Relaxed structures from a DFT study of the reaction Si3H8* → SiH3SiH2SiH2* + H* on Si-terminated IrSi(011) (axes b < a < c) precovered with 2.5 CH2CHCH2 per nm²

They can include metastable forms and reference structures, such as a clean host or a free molecule. Learned potentials proposed many of the starting structures, and made any amorphous part.

A slab (C12H20Ir48Si48), relaxed in rev-vdW-DF2 with the first 48 atoms held:
128
Lattice="13.176 0 0 -5.5698 11.9409 0 0 0 27.5" pbc="T T F"
Si 6.923 2.416 6
Si -0.296 2.818 6
Si 2.237 5.401 6
Si 8.194 5.803 6
Si -2.449 8.386 6
Si 3.507 8.788 6
Si 6.04 11.371 6
Si -1.179 11.774 6
Ir 0.398 0.6 6.788
Ir 4.62 2.107 6.788
Ir 8.888 3.585 6.788
Ir -0.066 5.092 6.788
Ir 4.201 6.571 6.788
Ir 8.423 8.078 6.788
Ir -0.485 9.556 6.788
Ir 3.737 11.063 6.788
Ir 6.696 0.194 7.05
Ir 10.963 1.672 7.05
Ir 2.009 3.179 7.05
Ir 6.277 4.657 7.05
Ir -2.677 6.164 7.05
Ir 1.59 7.643 7.05
Ir 5.812 9.15 7.05
Ir -3.096 10.628 7.05
Si 2.703 0.961 7.837
Si 8.66 1.364 7.837
Si 11.193 3.947 7.837
Si 3.973 4.349 7.837
Si 6.506 6.932 7.837
Si -0.713 7.334 7.837
Si 1.82 9.917 7.837
Si 7.777 10.319 7.837
Si 12.434 0.724 8.916
Si 5.215 1.126 8.916
Si 7.747 3.709 8.916
Si 0.528 4.111 8.916
Si 3.061 6.694 8.916
Si 9.018 7.096 8.916
Si -1.625 9.68 8.916
Si 4.331 10.082 8.916
Ir 10.131 0.415 9.704
Ir 1.222 1.894 9.704
Ir 5.444 3.401 9.704
Ir 9.712 4.879 9.704
Ir 0.758 6.386 9.704
Ir 5.025 7.864 9.704
Ir -3.929 9.371 9.704
Ir 0.339 10.849 9.704
Ir 7.514 1.501 9.925
Ir -1.367 2.959 9.881
Ir 2.83 4.48 9.927
Ir 7.114 5.94 9.886
Ir -1.862 7.462 9.886
Ir 2.413 8.921 9.894
Ir 6.631 10.452 9.92
Ir -2.251 11.912 9.877
Si 3.496 2.263 10.704
Si 9.529 2.637 10.665
Si -1.173 5.248 10.686
Si 4.845 5.618 10.686
Si 7.306 8.239 10.699
Si 2.605 11.218 10.686
Si -4.52 11.589 10.672
Si 0.085 8.611 10.787
Si 0.121 2.022 11.903
Si 6.042 2.429 11.886
Si 8.55 5.034 11.866
Si 1.364 5.406 11.877
Si 3.898 7.985 11.897
Si -3.264 8.393 11.91
Si -0.781 10.924 11.93
Si 5.171 11.379 11.875
Ir 10.945 1.761 12.485
Ir 6.236 4.744 12.512
Ir -2.563 6.149 12.47
Ir 1.558 7.726 12.519
Ir -3.132 10.721 12.485
Ir 6.785 0.225 12.553
Ir 8.322 2.775 12.646
Ir 2.101 3.195 12.585
Ir 5.889 9.167 12.558
Ir 7.435 11.714 12.636
Ir 4.127 1.222 12.668
Ir -0.554 4.216 12.693
Ir 3.627 5.741 12.65
Ir 7.941 7.22 12.669
Ir 3.24 10.19 12.661
Ir -1.027 8.726 12.945
Si 10.297 3.922 13.378
Si 9.081 0.54 13.513
Si 8.176 9.507 13.531
Si 1.831 0.897 13.56
Si 4.382 3.515 13.556
Si -0.283 6.446 13.582
Si 5.636 6.875 13.555
Si 1.006 9.912 13.604
C 6.89 0.275 14.804
C 2.146 3.147 14.826
C 5.939 9.144 14.802
H 6.2 1.095 15.044
H -2.964 7.947 15.006
H 1.433 3.939 15.091
C -2.1 8.601 15.146
H 5.233 9.944 15.06
C 8.327 0.589 15.248
C 1.654 1.758 15.246
C 5.44 7.761 15.228
C 3.574 3.498 15.28
C 7.369 9.489 15.255
H -2.307 9.656 15.333
C 0.811 10.856 15.258
H 0.584 1.775 15.512
C -0.508 6.627 15.474
H 4.365 7.78 15.471
C -0.871 8.071 15.478
H -0.27 10.902 15.474
H 8.417 1.598 15.679
H 3.624 4.499 15.739
H 7.42 10.486 15.723
H -1.328 5.967 15.79
H -0.091 8.756 15.805
H 3.997 2.763 15.983
H 7.787 8.747 15.954
H 3.157 11.794 15.963
H 2.222 1.317 16.081
H 0.4 6.418 16.054
H 5.993 7.326 16.076
H 1.338 10.461 16.143
